| crystal | system | functional | remark | result |
|---|---|---|---|---|
| MoI3(a) → MoI2(a) + I(a) on the Si-terminated (110) face of Mo3Si | - | RPBE//rev-vdW-DF2 | - | activation barrier from the adsorbed reactant 0.20 eV |
| reaction CH4* → CH3* + H* on Al/Ni-terminated NiAl(110) precovered with 8.5 CH3 per nm² | 0.94 nm² surface supercell | RPBE//rev-vdW-DF2 | the barrier may be too high, as the path starts above the reactants' lowest state | activation barrier from the adsorbed reactant 3.10 eV; reverse activation barrier from the separately adsorbed products 0.80 eV; energy of the transition state relative to the gas-phase reactant 3.16 eV; energy of the transition state less that on the clean surface, both relative to the gas 1.44 eV |
| COOH* → CO* + OH* on Al-terminated RuAl(100) | - | r2SCAN+rVV10//rev-vdW-DF2 | the same calculation in rev-vdW-DF2 missed its lab check | activation barrier from the adsorbed reactant 0.57 eV |
| the reaction CH3C* → CH3* + C* on Al/Ir-terminated IrAl(110) | - | r2SCAN+rVV10//rev-vdW-DF2 | the same calculation in rev-vdW-DF2 missed its lab check | activation barrier from the adsorbed reactant 2.19 eV |